Formula	Symmetry	System	Method	Remark	PL FWHM (0 K, electron capture, initial charge +1) [eV]
monoclinic HfO2	P2_1/c	hafnium-site aluminum, total magnetic moment 2 μB for q = +1 and 1 μB for q = 0	HISS	the same atoms are lower as another defect; such values missed their lab check	0.56